Nb2AlC (R-3m, #166) / r2SCAN+D3(BJ) / volume: 14.6 Å³/atom
Ca2HfTaN4 (P2/m, #10) / r²SCAN / volume: 12.5 Å³/atom
Sr3Ag2Cu2P4 (P-3m1, #164) / r²SCAN (remark: without LO-TO splitting) / highest-frequency Γ mode without LO–TO splitting: 324 cm⁻¹
CsLaMo2O8 (P-3m1, #164) / r²SCAN / volume: 22.8 Å³/atom
Cu4MnSe4 (I-42m) / PBEsol / magnetization M: 0.33 μB per atom
SrZn2GaGe (I4mm) / r²SCAN / (ρλ)_c: 31.33 10⁻¹⁶ Ω m²
VCr3 (Fm-3m, #225) / PET-OMAD-S (machine-learned potential) / shear modulus (VRH average): 71.40 GPa / E_Hill: 194.1 GPa / maximum phonon frequency at Γ (simulation cell): 298.1 cm⁻¹ / mixing energy relative to V and Cr in the Im-3m structure: -71.51 meV per atom / polycrystalline Poisson's ratio ν (Hill average): 0.359 / longitudinal sound velocity vl (polycrystalline): 6.581 km s⁻¹
Cs4Na2Li2TeSe3 (Fmm2, #42), 4.5 GPa / PBEsol / calculated smallest direct gap: 2.147 eV
Mg2ZnI6 (C2/m, #12) / SCAN0 / calculated smallest direct gap: 4.543 eV
Pb3CGe2 (I-4m2, #119) / LDA / volume: 26.0 Å³/atom
AuCNS (R3m, #160) / LDA / direction-averaged hole mass mh (harmonic mean): 0.511 m0
orthorhombic La2CuO4 / MACE-MPA-0 (machine-learned potential) / formation energy from the elements: -2.74 eV per atom
CuInAl3GaO8 (R3m, #160) / BEEF-vdW (remark: doubtful: it includes the strain energy of another functional's geometry) / formation energy from the elements: -2.24 eV per atom
CaSn3Se4 (Pm-3m) / PET-OMAD-S (machine-learned potential) / maximum phonon frequency at Γ (simulation cell): 174.3 cm⁻¹ / alloy formation enthalpy from the Fm-3m parent compounds SnSe and CaSe: -0.199 meV per atom
MgNb2Ir3 (P4/mmm, #123) / HSE06 / DOS near EF (about ±0.2 eV): 0.603 states/eV per atom / shear modulus (VRH average): 60.78 GPa / E_Hill: 166.6 GPa / C11: 253.5 GPa / C12: 227.6 GPa / C13: 165.3 GPa
ScGe (Cmcm, #63), +4.5% [001]/[100] shear strain / PBEsol / lowest optical phonon frequency at Γ (imaginary shown as negative): 113.2 cm⁻¹
Sc3N2 (P-3m1, #164) / r²SCAN / a: 3.211 Å / unit cell dimension c: 7.921 Å / density ρ: 3.824 g cm⁻³ / avg. NN distance rNN: 2.198 Å
ordered AuBr0.5I0.5 (P-421m, #113), -0.5% [110] uniaxial strain / HSE06+D3(BJ) / calculated electronic band gap: 2.65 eV
La3GdY4Bi4 (C2/m, #12) / PBEsol / alloy formation enthalpy from the I4/mmm parent compounds LaYBi and GdYBi: 6.647 meV per atom / polycrystalline Poisson's ratio ν (Hill average): 0.247 / longitudinal sound velocity vl (polycrystalline): 3.552 km s⁻¹ / polycrystalline shear wave velocity: 2.059 km s⁻¹ / Debye temperature from elastic constants: 220.5 K
CoB (Cmcm, #63) / vdW-DF-cx / DOS near EF (about ±0.2 eV): 0.363 states/eV per atom / mean Fermi velocity ⟨vF⟩: 3.157 10⁵ m/s
Na2AcYSe4 (P2/m, #10) / SevenNet-0 (machine-learned potential) / formation energy from the elements: -1.72 eV per atom
CsRbAuF6 (Cm) / HSE06 / calculated electronic band gap: 0.00 eV
Na3SH (Pm-3m, #221) / PBEsol / formation energy from the elements: -0.68 eV per atom
TaWTi2C4 (R3m, #160) / HSE03 / volume: 10.3 Å³/atom
Cd4Zn2SeS3Te2 (C2, #5) / r²SCAN / formation energy from the elements: -0.71 eV per atom
CuAu-I-type MnPd / LDA / DOS near EF (about ±0.4 eV): 0.517 states/eV per atom / maximum spin magnetic moment on a single atom: 3.595 μ_B [experiment: MnPd (CuAuI type, P4/mmm): ordered moment = 4.4 μB (for Mn, 298 K, neutron diffraction)]
Rb2AuI (Fm-3m, #225) / HSE06 / formation energy from the elements: -0.92 eV per atom
SrY3Si4 (Cm, #8) / LDA / volume: 21.7 Å³/atom
Ir4Sb3AsTe4 (Cm, #8) / r²SCAN / DOS near EF (about ±0.4 eV): 0.058 states/eV per atom / shear modulus (VRH average): 78.23 GPa / E_Hill: 195.5 GPa / maximum phonon frequency at Γ (simulation cell): 236.2 cm⁻¹ / alloy formation enthalpy from the Pmn21 parent compounds IrAsTe and IrSbTe: 15.60 meV per atom / polycrystalline Poisson's ratio ν (Hill average): 0.250
Zn3GaAl (P63mc) / PET-OMat-S (machine-learned potential) / shear modulus (VRH average): 9.80 GPa / E_Hill: 27.94 GPa / C11: 79.22 GPa / C12: 56.64 GPa / C13: 56.79 GPa / C33: 66.65 GPa
Ta3W2Mo (P2/m, #10) / PBEsol+DMFT / calculated electronic band gap: 0.00 eV
LiHSe (Cc, #9), uniaxial [001] strain of +1.6%, laterally clamped / LAK / calculated smallest direct gap: 3.426 eV